Computed values

formula; system; functional; remark; surface-normal component of the infrared intensity per cell [km/mol]
OH-terminated α-cristobalite SiO2(101) with 4.9 single Si-OH groups per nm²; band of the O-H stretch of OH bonded to Ru and Si (one mode per cell) at the reacting site after the step O-Ru(C5H5)* + H2O → O-Ru(OH)* + CpH (earlier: RuCp2 binds at O-H and loses Cp as CpH), 1.6 nm² cell; PBEsol; "not checked against measurements; the product may have lower forms"; 34
β-Si3N4(10-10) with 4.5 NH2 and 4.5 NH per nm²; band of the antisymmetric N-H stretch of hydrogen-bonded NH2 bonded to Si (one mode per cell) at the reacting site after the step N-H* + SiMe3(NMe2) → N-SiMe3* + HNMe2, 1.3 nm² cell; PBEsol; "not checked against measurements; the product may have lower forms"; 13
a-InGaZnO4 (6.9 OH/nm²); band of the symmetric C-H stretch of CH3 bonded to Al (one mode per cell) at the reacting site after the step O-H* + O-AlMe2* → (O)2AlMe* + CH4 (earlier: AlMe3 monomer binds at O-H and loses Me as CH4), 1.2 nm² cell; r2SCAN+rVV10; "not checked against measurements; one small patch, and a learned potential made the glass; noisy force constants; the product may have lower forms"; 2.3
Si(001)-2×1 with adsorbed H on all spectator sites; band of the antisymmetric Si-H stretch of SiH3 bonded to Ge (2 modes per cell) at the reacting site after the step SiH3CH3(g) → SiH3* + CH3* (at the two atoms of one dimer (bare Si and bare Ge)), 2.4 nm² cell; PBEsol; "not checked against measurements; the product may have lower forms"; 3.9
hydroxylated monoclinic HfO2(-111) with terminal and bridging OH densities of 2.3 and 2.3 nm⁻² respectively; "band of the bend of OH bonded to two Hf (mixed with the Si-O stretch of O bonded to Hf and Si; the higher in wavenumber of 2 such; one mode per cell) at the reacting site after the step O-H* + SiMe3Cl → O-SiMe3* + HCl, 1.3 nm² cell"; PBEsol; "not checked against measurements; the product may have lower forms"; 30
Ge(100)-(2×1), with one H on each dimer atom; band of the antisymmetric deformation of CH3 bonded to C (2 modes per cell) at the reacting site after the step Ge-H* + Hf(NEtMe)4 → Ge-NEtMe* + HfH(NEtMe)3, 1.3 nm² cell; PBEsol; "not checked against measurements; the product may have lower forms"; 4.4
pristine Ru(0001) slab; "band of the umbrella of CH3 bonded to N (mixed with the antisymmetric deformation of CH3 bonded to N; 10 modes per cell) at the reacting site after the step Ta(NMe2)5 → Ta(NMe2)4* + NMe2*, 1.0 nm² cell"; rev-vdW-DF2; "not checked against measurements; the product may have lower forms"; 4.2